Calculated properties

formula & case & method & remark & BE(Si 2p3/2) relative to E$_{vac}$ of the surface prior to adsorption (single-line experimental calibration) [eV] & XPS chemical shift of Si 2p3/2 from the substrate component [eV] \\
\hline
amorphous Si$_{3}$N$_{4}$ (F: 4.3 nm⁻², NH: 4.3 nm⁻²) & surface Si atom (bonded to 4 N, and to N of the adsorbate; 1.5 Å below the adsorbate-free surface's top heavy atom) beside intact adsorbed NH3, coverage = 0.86/nm2 & HSE06 ΔSCF on r²SCAN+rVV10 geometries & its lab check passed, but had no case like this; one small patch, and a learned potential made the glass; the surface is metastable, as it has a lower form & 107.24 & 0.15 \\